Computed values

At the HSE06 level, KNaAg2C4N4 in P2/m (remark: doubtful: it includes the strain energy of another functional's geometry) shows an excess enthalpy over a mechanical mixture of R-3m NaAgC2N2 and R-3m KAgC2N2 of 5.274 meV per atom.